Formula  System  Method  Mean Bader charge (added Cl bonded to 3 Ni, in an fcc hollow) [e]  Mean Cl-Ni bond length (added Cl bonded to 3 Ni, in an fcc hollow) [Å]
initially clean Ni(111) after adsorption of 9.6 Cl atoms per nm²  0.62 nm² cell  r2SCAN+rVV10  -0.47  2.300